{"compound": "gaseous Fe(CO)4(PMe3)⁺", "system": "doublet, cation of: tetracarbonyl(trimethylphosphine)iron", "method": "ωB97X-D3(BJ)", "widest C–Fe–P angle [°]": 170}